DFT results

Calculations on BaRh₄SO₇ (Cm, monoclinic) (close pair) with DFT-r2SCAN (remark: doubtful: the cells may differ in a second way, such as a distortion that only some of them made, so their differences needn't come from the stated change) yield a shortest S···S pair distance d_min of 3.495 Å.